Relaxed structures from a DFT study of Y on Al's site at the threading screw (c-type) dislocation in AlN (P63mc)

They can include metastable forms and reference structures, such as a clean host or a free molecule. Learned potentials proposed many of the starting structures, and made any amorphous part.

The defect in the dipole's cell (Al335N336Y), relaxed in r2SCAN:
672
Lattice="17.0646 -18.8737 2.4891 20.2065 18.8737 -2.4891 0 0 9.9566" pbc="T T T"
N 26.653 11.678 -1.405
N 17.388 11.671 -1.325
N 15.862 14.335 -1.302
N 20.478 11.68 -1.2
N 23.565 11.69 -1.226
N 18.951 14.377 -1.104
Al 14.231 9.898 -1.018
N 22.033 14.395 -1.048
Al 26.675 9.877 -0.856
Al 15.797 7.228 -0.818
Al 17.356 9.88 -0.759
Al 15.807 12.539 -0.818
N 20.491 17.093 -0.807
Al 25.109 7.195 -0.723
Al 23.565 9.885 -0.677
Al 25.131 12.574 -0.665
Al 18.898 7.188 -0.639
Al 22.006 7.185 -0.607
Al 20.462 9.878 -0.645
Al 18.922 12.565 -0.619
Al 22.024 12.577 -0.568
Al 17.338 4.507 -0.549
Al 20.444 4.496 -0.455
Al 23.56 4.489 -0.503
Al 17.389 15.23 -0.518
Al 20.483 15.265 -0.391
Al 18.887 1.811 -0.223
Al 21.994 1.808 -0.207
N 4.92 4.512 -0.112
Al 1.825 0.888 0.076
Al 4.913 0.886 0.086
Al 36.013 0.888 0.092
N 7.982 4.627 0.094
Al 14.101 -0.921 0.204
N 31.423 1.931 0.238
N 9.336 2.088 0.177
N 32.89 4.577 0.237
Al 26.497 -0.9 0.265
Al 7.949 0.931 0.25
Al 32.929 0.899 0.336
N 9.598 7.223 0.401
Al 15.757 -3.581 0.498
Al 25.061 -3.592 0.514
Al 6.461 3.603 0.478
N 11.156 9.913 0.545
N 11.067 -4.509 0.609
N 11.157 4.521 0.589
N 29.794 -4.499 0.685
Al 11.062 1.508 0.679
N 29.749 4.528 0.738
Al 12.661 -3.531 0.832
Al 29.637 -1.374 0.769
Al 7.98 6.362 0.806
N 12.707 7.221 0.763
Al 26.594 -6.335 0.886
Al 28.078 -3.781 0.909
Al 9.45 3.785 0.883
N 28.193 7.191 0.913
N 14.259 9.913 0.885
N 12.867 1.973 1.041
Al 31.404 3.669 0.994
N 26.638 9.874 1.045
N 7.988 -4.49 1.064
N 31.468 -1.888 1.134
N 14.275 4.565 1.101
N 15.813 7.219 1.083
N 17.369 9.892 1.139
N 15.83 12.579 1.077
Al 11.133 -6.291 1.19
N 9.572 -1.734 1.23
N 26.605 4.515 1.171
Al 11.116 6.319 1.168
N 25.078 7.193 1.173
N 23.546 9.894 1.223
N 25.103 12.593 1.237
Al 9.575 -8.996 1.338
Al 29.743 -6.285 1.283
N 28.249 1.811 1.265
Al 29.783 6.288 1.338
N 18.899 7.18 1.261
N 21.993 7.18 1.294
Al 12.671 9.014 1.32
N 20.458 9.887 1.256
N 18.927 12.591 1.281
N 22.013 12.598 1.332
N 4.919 -4.48 1.352
N 17.336 4.478 1.351
N 20.434 4.472 1.446
N 23.535 4.473 1.4
N 17.402 15.28 1.381
Al 9.572 -3.617 1.518
N 6.446 -1.776 1.531
Al 28.225 8.977 1.492
Al 14.226 11.701 1.48
N 20.479 15.298 1.508
Al 8.024 -6.304 1.563
Al 31.341 -3.646 1.629
N 34.474 -1.814 1.586
N 15.756 1.753 1.586
N 25.099 1.777 1.606
Al 28.192 3.632 1.602
Al 12.698 3.692 1.562
Al 14.231 6.354 1.58
Al 15.786 9.013 1.627
N 3.376 -1.774 1.666
N 18.865 1.772 1.677
N 21.978 1.772 1.691
Al 26.657 6.31 1.673
Al 25.107 8.983 1.737
Al 26.662 11.646 1.68
Al 15.815 14.347 1.745
Al 17.329 6.3 1.82
Al 18.899 8.983 1.807
Al 22.007 8.982 1.847
Al 17.36 11.674 1.754
Al 6.484 -3.61 1.922
Al 15.763 3.612 1.92
Al 20.443 6.289 1.923
Al 23.552 6.289 1.879
Al 20.466 11.675 1.879
Al 23.567 11.679 1.853
N 17.279 -0.928 1.994
N 20.387 -0.921 1.982
N 23.46 -0.926 2.003
N 1.822 0.924 1.979
N 4.914 0.933 1.993
N 36.017 0.917 1.983
Al 25.105 3.606 1.991
Al 18.926 14.36 1.983
Al 22.027 14.372 2.031
Al 3.38 -3.604 2.078
N 14.077 -0.975 2.123
N 26.428 -0.894 2.109
N 7.953 0.945 2.115
Al 18.874 3.603 2.083
Al 21.989 3.6 2.103
Al 32.861 -1.089 2.231
Al 7.897 -0.883 2.226
Al 10.679 -0.71 2.21
Al 26.695 0.939 2.235
Al 14.124 0.951 2.193
Y 30.314 1.322 2.212
N 18.878 -14.373 2.325
N 18.854 -3.611 2.261
N 21.964 -3.612 2.277
Al 4.914 -0.909 2.336
Al 35.997 -0.921 2.341
N 32.943 0.79 2.255
Al 17.302 0.913 2.341
Al 20.485 17.068 2.264
N 15.767 -14.365 2.412
N 20.419 -6.296 2.439
N 15.74 -3.618 2.394
N 25.079 -3.613 2.421
Al 1.829 -0.91 2.366
Al 20.42 0.912 2.374
Al 23.543 0.914 2.356
N 10.977 1.008 2.442
N 6.478 3.628 2.384
N 17.319 -11.686 2.514
N 20.427 -11.677 2.482
N 18.87 -8.99 2.52
N 17.31 -6.301 2.495
N 23.534 -6.301 2.532
N 29.343 -0.767 2.466
N 23.522 -11.638 2.603
N 15.766 -9.001 2.638
N 21.976 -8.976 2.552
N 14.212 -11.663 2.704
N 25.096 -8.986 2.733
N 14.204 -6.342 2.698
N 12.632 -3.683 2.737
Al 15.724 -1.768 2.732
Al 18.842 -1.781 2.668
Al 21.93 -1.779 2.681
Al 3.368 1.784 2.67
Al 34.497 1.781 2.705
N 9.554 3.709 2.742
N 8.026 6.34 2.706
Al 20.43 -15.292 2.849
N 26.638 -6.317 2.787
N 28.166 -3.707 2.762
Al 27.894 -1.861 2.829
Al 24.966 -1.767 2.789
Al 6.443 1.792 2.773
Al 17.332 -15.292 2.865
N 12.644 -8.994 2.901
Al 20.41 -4.479 2.913
N 31.252 3.55 2.887
Al 14.239 -15.268 3.03
Al 18.879 -12.595 3.03
N 11.086 -11.674 3.029
Al 17.315 -4.481 2.97
Al 23.51 -4.481 2.993
Al 9.493 1.863 3.045
Al 4.911 4.491 2.964
Al 15.781 -12.591 3.136
Al 21.973 -12.582 3.077
Al 17.332 -9.899 3.147
Al 20.424 -9.886 3.107
Al 18.873 -7.186 3.072
Al 21.966 -7.175 3.097
N 11.085 -6.308 3.091
N 11.158 6.295 3.069
Al 23.511 -9.863 3.222
N 9.537 -8.993 3.238
Al 15.786 -7.207 3.2
N 29.785 -6.251 3.186
Al 14.235 -4.542 3.183
Al 7.978 4.536 3.226
N 29.734 6.252 3.24
N 12.708 8.996 3.221
Al 14.234 -9.887 3.339
Al 25.061 -7.189 3.277
Al 26.588 -4.512 3.275
Al 12.72 -1.962 3.326
Al 32.826 4.436 3.29
Al 12.692 -12.555 3.423
N 9.43 -3.724 3.388
N 28.196 8.97 3.392
N 14.263 11.709 3.379
Al 26.633 -9.859 3.474
Al 12.678 -7.207 3.489
N 7.964 -6.332 3.465
N 31.377 -3.558 3.542
N 12.664 3.534 3.459
N 28.09 3.654 3.51
N 14.244 6.286 3.474
Al 9.566 7.212 3.472
N 15.805 8.993 3.526
Al 11.124 -9.898 3.646
Al 28.185 -7.163 3.584
N 26.612 6.316 3.571
N 25.086 8.988 3.636
Al 11.124 9.918 3.623
N 17.382 11.681 3.649
N 26.644 11.66 3.581
N 15.861 14.385 3.639
Al 11.101 -4.521 3.675
Al 11.072 4.513 3.687
N 17.342 6.277 3.719
N 18.91 8.976 3.706
N 22.002 8.982 3.747
Al 29.723 -4.45 3.76
N 6.441 -3.575 3.833
N 10.965 -1.363 3.808
N 15.777 3.569 3.811
Al 29.79 4.418 3.799
N 20.442 6.274 3.823
N 23.533 6.276 3.78
N 20.47 11.69 3.78
N 23.56 11.695 3.753
Al 9.57 -7.215 3.853
N 25.065 3.577 3.898
Al 12.66 7.21 3.852
N 18.932 14.402 3.885
N 22.029 14.402 3.932
N 3.359 -3.573 3.978
N 18.875 3.577 3.981
N 21.973 3.575 4.002
Al 28.224 7.175 3.983
Al 14.223 9.908 3.961
N 32.917 -1.007 4.135
N 7.914 -0.862 4.074
N 14.112 0.869 4.107
N 26.562 0.869 4.133
Al 26.669 9.864 4.127
Al 15.809 12.569 4.144
Al 7.977 -4.597 4.182
Al 9.293 -2.055 4.208
N 4.897 -0.873 4.235
N 36.006 -0.877 4.236
N 17.293 0.879 4.234
Al 14.191 4.498 4.154
Al 15.772 7.202 4.159
Al 17.346 9.881 4.216
N 20.499 17.113 4.167
N 1.822 -0.876 4.264
Al 29.39 -0.553 4.328
N 20.408 0.882 4.272
N 23.501 0.875 4.256
N 29.629 1.255 4.337
Al 12.443 1.77 4.259
Al 26.621 4.564 4.262
Al 18.884 7.187 4.337
Al 25.093 7.207 4.255
Al 20.453 9.883 4.333
Al 23.559 9.891 4.302
Al 25.13 12.576 4.314
Al 4.917 -4.506 4.432
Al 32.768 0.878 4.4
Al 27.961 2.011 4.424
Al 17.306 4.499 4.426
Al 21.995 7.19 4.372
Al 18.912 12.579 4.361
Al 22.02 12.583 4.412
Al 20.426 4.497 4.522
Al 23.535 4.499 4.48
Al 17.372 15.282 4.472
Al 31.45 -1.942 4.614
N 15.789 -1.826 4.627
N 18.867 -1.813 4.566
N 21.96 -1.812 4.582
N 3.38 1.811 4.572
Al 15.694 1.808 4.604
N 34.393 1.79 4.611
Al 20.482 15.279 4.584
Al 6.446 -1.807 4.669
N 25.044 -1.812 4.691
Al 34.485 -1.843 4.674
N 6.522 1.815 4.675
Al 18.848 1.81 4.745
Al 25.06 1.803 4.694
N 17.319 -15.265 4.768
N 20.433 -15.26 4.751
N 20.423 -4.502 4.814
Al 3.369 -1.808 4.751
N 28.09 -1.82 4.75
Al 21.965 1.808 4.765
N 14.204 -15.263 4.915
N 18.878 -12.579 4.93
N 17.317 -4.512 4.87
N 23.542 -4.503 4.895
N 9.701 1.868 4.902
N 4.938 4.502 4.867
N 15.762 -12.583 5.036
N 21.988 -12.565 4.979
N 17.325 -9.903 5.047
N 20.432 -9.883 5.008
N 18.875 -7.199 4.973
N 21.986 -7.186 4.998
N 23.542 -9.865 5.121
N 15.78 -7.239 5.099
N 14.258 -4.624 5.079
Al 17.328 -0.88 5.068
Al 20.411 -0.88 5.064
Al 23.493 -0.871 5.107
Al 1.818 0.885 5.059
Al 4.94 0.884 5.076
Al 35.95 0.876 5.079
N 8.058 4.526 5.117
Al 17.343 -17.096 5.17
N 14.204 -9.902 5.239
N 25.107 -7.186 5.174
N 26.675 -4.487 5.168
N 12.906 -2.082 5.16
Al 14.294 -0.925 5.232
Al 26.589 -0.874 5.177
Al 8.134 0.927 5.179
N 32.858 4.528 5.189
N 12.646 -12.596 5.314
Al 18.873 -3.58 5.341
Al 18.878 -14.395 5.403
N 26.671 -9.867 5.373
N 12.646 -7.222 5.392
Al 21.971 -3.579 5.352
N 9.61 7.21 5.37
Al 15.769 -14.399 5.495
N 11.09 -9.915 5.547
N 28.238 -7.167 5.482
Al 20.424 -6.278 5.518
Al 15.78 -3.599 5.46
Al 25.067 -3.572 5.504
Al 6.48 3.586 5.472
N 11.156 9.904 5.523
Al 17.33 -11.702 5.593
Al 20.426 -11.686 5.56
Al 18.878 -8.989 5.598
Al 21.972 -8.972 5.633
Al 17.331 -6.292 5.57
Al 23.526 -6.275 5.615
N 11.087 -4.516 5.575
N 11.176 4.515 5.58
Al 23.514 -11.66 5.691
Al 15.789 -9.016 5.72
N 29.814 -4.414 5.669
Al 11.182 -1.499 5.659
N 29.755 4.395 5.722
N 12.703 7.207 5.748
Al 14.224 -11.705 5.782
Al 25.079 -8.972 5.812
N 9.541 -7.216 5.753
Al 14.262 -6.358 5.793
Al 28.168 -3.465 5.841
Al 9.58 3.538 5.803
Al 8.019 6.305 5.776
Al 26.634 -6.268 5.857
Al 12.794 -3.78 5.867
N 31.779 1.658 5.9
N 28.198 7.175 5.882
N 14.26 9.9 5.86
Al 12.675 -9.014 5.98
N 9.378 -1.967 6.021
N 14.26 4.495 6.037
N 26.653 9.887 6.026
N 15.86 12.542 6.042
Al 11.12 -11.716 6.111
N 7.974 -4.559 6.085
Al 29.714 1.481 6.144
Al 31.461 3.634 6.053
N 15.805 7.197 6.055
N 17.374 9.874 6.114
Al 11.13 -6.315 6.157
N 12.672 1.742 6.202
N 26.584 4.559 6.167
Al 11.113 6.298 6.157
N 18.9 7.177 6.238
N 25.073 7.211 6.154
N 20.46 9.888 6.233
N 23.548 9.902 6.201
N 25.117 12.602 6.213
Al 9.577 -9.011 6.316
Al 29.735 -6.231 6.253
N 4.916 -4.474 6.331
N 27.903 1.965 6.267
N 17.335 4.481 6.329
Al 29.787 6.247 6.278
N 21.993 7.182 6.272
Al 12.673 9.003 6.298
N 18.93 12.592 6.261
N 22.02 12.601 6.311
N 20.434 4.473 6.423
N 23.529 4.472 6.38
Al 14.238 11.688 6.446
N 17.402 15.3 6.372
Al 9.55 -3.686 6.545
N 31.547 -1.779 6.519
N 15.803 1.781 6.508
Al 12.675 3.624 6.49
Al 14.225 6.309 6.532
Al 28.236 8.972 6.466
N 20.494 15.302 6.482
Al 8.018 -6.35 6.567
N 6.492 -1.747 6.565
N 34.514 -1.744 6.567
N 25.056 1.738 6.602
N 18.877 1.774 6.647
Al 15.786 8.997 6.598
Al 31.367 -3.646 6.692
N 3.387 -1.766 6.652
N 21.973 1.767 6.668
Al 28.132 3.696 6.703
Al 26.647 6.34 6.666
Al 25.112 8.999 6.718
Al 17.374 11.65 6.732
Al 26.688 11.675 6.657
Al 17.33 6.299 6.797
Al 18.905 8.976 6.785
Al 22.011 8.984 6.824
Al 23.578 11.686 6.83
Al 15.872 14.276 6.761
Al 6.489 -3.606 6.902
Al 15.768 3.615 6.897
Al 20.445 6.288 6.901
Al 23.553 6.291 6.858
Al 20.472 11.676 6.856
N 17.326 -0.928 6.973
N 20.421 -0.923 6.964
N 23.531 -0.931 7.003
N 1.812 0.928 6.959
N 4.947 0.934 6.971
N 35.919 0.951 6.994
Al 25.097 3.592 6.962
Al 18.94 14.367 6.955
Al 22.041 14.374 7.008
N 17.311 -17.072 7.075
Al 3.382 -3.599 7.061
N 26.731 -0.99 7.114
N 14.288 -0.937 7.096
N 8.157 0.98 7.099
N 32.614 1.108 7.15
Al 18.878 3.604 7.057
Al 21.988 3.597 7.082
N 18.87 -3.614 7.241
Al 8.125 -0.944 7.173
Al 33.029 -0.804 7.188
Al 11.572 0.718 7.188
Al 14.354 0.89 7.205
N 18.877 -14.38 7.303
N 21.98 -3.617 7.252
Al 4.949 -0.906 7.319
Al 36.031 -0.895 7.341
Al 30.293 -0.603 7.309
Al 17.338 0.914 7.316
Al 26.653 0.917 7.265
Al 20.515 17.061 7.253
N 15.747 -14.388 7.396
N 20.426 -6.301 7.418
N 15.763 -3.623 7.366
N 25.095 -3.626 7.397
N 11.266 -0.998 7.423
Al 1.843 -0.905 7.35
Al 20.426 0.911 7.354
Al 23.527 0.909 7.358
N 6.496 3.623 7.367
N 17.317 -11.695 7.493
N 20.433 -11.685 7.462
N 18.873 -8.996 7.499
N 21.984 -8.986 7.532
N 17.317 -6.308 7.471
N 23.541 -6.301 7.514
N 23.545 -11.67 7.587
N 15.766 -9.005 7.618
Al 3.379 1.786 7.642
N 14.208 -11.676 7.679
N 25.102 -8.991 7.709
N 14.218 -6.334 7.693
N 26.658 -6.32 7.746
N 12.691 -3.701 7.725
Al 18.873 -1.783 7.65
Al 21.97 -1.787 7.659
Al 25.094 -1.779 7.737
Al 6.511 1.773 7.707
N 9.609 3.689 7.709
N 8.038 6.346 7.668
Al 17.325 -15.298 7.84
Al 20.437 -15.294 7.827
N 28.225 -3.638 7.765
Al 15.798 -1.786 7.754
Al 34.374 1.831 7.769
N 12.642 -8.999 7.878
Al 17.328 -4.489 7.945
Al 20.422 -4.482 7.892
N 31.32 3.736 7.921
Al 4.92 4.482 7.945
Al 14.212 -15.32 7.985
Al 18.881 -12.6 8.009
N 11.084 -11.696 8.01
Al 23.523 -4.48 7.978
Al 12.749 -1.855 8.025
N 29.758 1.114 7.957
Al 15.776 -12.603 8.113
Al 21.981 -12.592 8.059
Al 17.332 -9.904 8.127
Al 20.427 -9.891 8.086
Al 18.878 -7.19 8.051
Al 21.973 -7.181 8.075
N 11.09 -6.288 8.057
N 11.161 6.314 8.059
Al 23.524 -9.88 8.197
N 9.542 -8.987 8.216
Al 15.793 -7.21 8.186
Al 25.074 -7.19 8.244
N 29.783 -6.272 8.156
Al 14.265 -4.53 8.21
Al 26.618 -4.512 8.203
Al 8.005 4.547 8.154
N 29.736 6.297 8.178
N 12.712 9 8.198
Al 14.233 -9.893 8.315
Al 9.522 1.968 8.299
Al 32.914 4.559 8.315
N 14.271 11.686 8.35
Al 12.694 -12.577 8.377
Al 26.635 -9.873 8.449
N 9.584 -3.525 8.442
Al 28.166 -1.914 8.361
Al 31.298 1.951 8.392
N 12.817 3.732 8.36
N 14.285 6.338 8.434
N 28.197 8.977 8.366
Al 12.68 -7.205 8.462
N 8.005 -6.279 8.461
N 31.463 -3.743 8.531
Al 9.566 7.212 8.455
N 15.82 9.003 8.5
Al 11.124 -9.906 8.624
Al 28.187 -7.174 8.562
N 28.186 3.6 8.58
Al 11.144 4.526 8.646
N 26.636 6.292 8.562
N 25.096 8.984 8.615
Al 11.121 9.902 8.601
Al 11.174 -4.506 8.672
N 17.357 6.283 8.7
N 18.918 8.974 8.686
N 22.01 8.976 8.725
Al 9.588 -7.203 8.842
Al 29.771 -4.492 8.753
N 6.474 -3.563 8.792
N 11.28 1.375 8.784
N 15.809 3.582 8.808
Al 29.785 4.538 8.817
N 20.452 6.272 8.801
N 23.546 6.269 8.757
Al 12.677 7.22 8.818
N 29.92 -1.372 8.867
N 25.091 3.561 8.858
N 3.38 -3.573 8.958
N 18.897 3.576 8.957
N 21.991 3.571 8.98
Al 28.227 7.191 8.969
Al 8.06 -4.491 9.138
N 8.139 -0.861 9.087
N 33.035 -0.778 9.078
N 14.332 0.871 9.052
Al 31.606 -2.001 9.242
Al 9.813 -1.762 9.242
N 1.851 -0.877 9.247
N 4.959 -0.873 9.211
N 36.05 -0.869 9.232
N 26.681 0.835 9.162
N 17.352 0.88 9.216
Al 12.954 2.064 9.185
Al 26.66 4.51 9.245
Al 14.273 4.603 9.153
N 20.436 0.881 9.253
N 23.544 0.877 9.254
Al 28.34 1.775 9.296
Al 4.95 -4.497 9.406
N 18.842 -1.811 9.549
N 3.37 1.816 9.54
Al 6.559 -1.802 9.583
N 21.944 -1.818 9.553
N 25.024 -1.84 9.623
N 6.452 1.831 9.603
Al 15.804 1.813 9.647
N 17.318 -15.255 9.739
N 20.438 -15.259 9.726
Al 3.411 -1.808 9.723
N 15.71 -1.81 9.655
Al 34.497 -1.803 9.654
Al 25.138 1.804 9.668
N 34.431 1.829 9.675
N 17.294 -4.502 9.847
N 20.411 -4.501 9.792
N 14.192 -15.231 9.9
N 18.878 -12.577 9.908
N 23.524 -4.51 9.878
N 12.529 -1.858 9.883
N 15.764 -12.57 10.012
N 21.99 -12.573 9.958
N 17.319 -9.89 10.026
N 20.428 -9.884 9.986
N 18.865 -7.194 9.952
N 21.976 -7.19 9.975
Al 20.399 -0.883 10.04
Al 17.318 -17.082 10.137
N 23.534 -9.876 10.095
N 15.758 -7.202 10.082
N 25.082 -7.221 10.144
N 26.598 -4.609 10.099
N 14.18 -4.52 10.1
Al 17.292 -0.878 10.057
Al 23.484 -0.887 10.062
N 14.207 -9.876 10.213
N 27.933 -2.051 10.217
N 12.663 -12.536 10.275
Al 18.859 -3.578 10.318
Al 21.96 -3.58 10.332
Al 18.882 -14.394 10.38
N 26.666 -9.874 10.352
N 12.634 -7.203 10.359
Al 15.78 -14.387 10.468
Al 20.427 -11.688 10.538
N 11.092 -9.891 10.522
N 28.225 -7.189 10.469
Al 20.417 -6.277 10.495
Al 17.332 -11.693 10.57
Al 18.875 -8.985 10.576
Al 21.968 -8.976 10.608
Al 17.321 -6.28 10.552
Al 23.516 -6.284 10.587
Al 23.516 -11.667 10.66
Al 15.784 -8.988 10.697
N 9.544 -7.201 10.739
Al 14.241 -11.669 10.761
Al 25.067 -8.992 10.788
Al 14.223 -6.299 10.763
Al 12.676 -8.99 10.956
Al 11.124 -11.681 11.083
N 17.338 -17.053 12.032
